KTlO₂ (P6₃/mmc, hexagonal), keeping the KInO₂ lattice by DFT (r2SCAN) => static dielectric constant 10.5
YSc₂InN₄ (I4/mmm, tetragonal), uniaxial [110] strain of -1% by hybrid DFT (HSE06) => computed smallest direct gap 1.739 eV
Cd3HgZn2S6 (P3m1) by DFT (PBEsol) => formation energy -0.60 eV per atom
CaY₂Cu₂Au (I4mm, tetragonal) by DFT (r2SCAN) => lowest optical phonon at the zone centre (negative if imaginary) 34.42 cm⁻¹
Ti₃Ta₃Al₂C₄ (P3m1, trigonal) by DFT (LDA) (remark: doubtful: it includes the strain energy of another functional's geometry) => formation energy -0.80 eV per atom
CoPdP (P4/nmm, tetragonal) by DFT (PBEsol) => volume 12.2 Å³ per atom
Zn4Pd2GaAl (P-6m2) by SevenNet-l3i5 (machine-learned potential) => elastic constant C44 12.82 GPa, Poisson's ratio (Hill average) 0.414, longitudinal speed of sound in a polycrystal 4.341 km/s, transverse speed of sound in a polycrystal 1.666 km/s, elastic Debye temperature 223.9 K
AlNbO₄ (Pnc2, orthorhombic), uniaxial [100] strain of +0.8% by DFT (r2SCAN) => energy relative to the unstrained cell 0.661 meV/atom, uniaxial stress, positive in tension 2.627 GPa